Simulation summary

PBEsol on HSE06 geometries gives a silicon substitutional on hafnium complexed with an oxygen vacancy defect (SiHf–VO) in monoclinic HfO2 (charge -1, spin 1/2, on the O site with 3 Hf at a mean 2.08 Å, about C1 symmetry, nucleus: O with 1 Si at 1.74 Å and 2 Hf at 2.09 to 2.13 Å, 1.74 Å from the atom with the most spin) (remark: the sign means little, as η is near 1) an electric quadrupole interaction constant eQV_zz/h of O-17 of -2.41 MHz.

PBEsol on HSE06 geometries gives As on Si's site next to P on Si's site in α-quartz SiO2 [P3221] (charge -1, spin 1/2, about C1 symmetry, nucleus: O with 1 Si at 1.58 Å and 1 As at 2.07 Å, 2.07 Å from the atom with the most spin) (remark: this charge is never the stable one; the sign means little, as η is near 1) an electric quadrupole interaction constant eQV_zz/h of O-17 of 2.45 MHz.